DFT results

GaAlB3N5 (R3m), at 5 GPa by HSE06+BSE → binding energy of the lowest Q = 0 exciton 0.499 eV, spectral position of the lowest-energy bright exciton 4.161 eV, n_BSE(589 nm) 2.182
LuNbN2 (P63/mmc) by DFT-PBEsol → softest optical mode frequency at q = 0 (negative if unstable) 87.48 1/cm
Ti2AgAu5 (Cmmm) by DFT-HSE06 → calculated E_gap 0.00 eV
ordered MgSi0.5Ge0.5Sb2 (I-4) by DFT-r2SCAN → formation enthalpy -0.13 eV atom⁻¹